Simulation summary

We ran DFT (r2SCAN) on orthorhombic AgMgGaTe3 (C222_1) and found that its formation energy is -0.57 eV/atom.

When rhombohedral Ca2Pd3 (R-3m) is calculated with r2SCAN+rVV10, the rigidity modulus is 25 GPa and the elastic modulus (E) is 67 GPa.